Calculated properties

In the lab, Ge1 Mg1 P2 (sphalerite, F-43m) shows a band gap of 2.0 eV.
Q: What does HSE06@PBE give for Ge1 Mg1 P2 in I-42d, no. 122?
A: The calculated minimum direct band gap is 2.101 eV.

Measurements on TiO2 (anatase, I41/amd) find an ionisation energy of 7.3 eV (valence band maximum relative to vacuum).
Task: estimate the DFT (PBE) result for a (010)-oriented TiO2-II surface in Pbcn, no. 60 (5.6 Å film).
Answer: ionization potential 7.32 eV